Simulation summary

According to DFT-LDA, Ge₂VSbTe₅ (P3m1) (+0.8% biaxial strain parallel to (0001)) has a calculated band gap of 0.00 eV.
At the SevenNet-l3i5 (machine-learned potential) level, RhCo (P6̄m2) shows a bulk modulus of 184 GPa.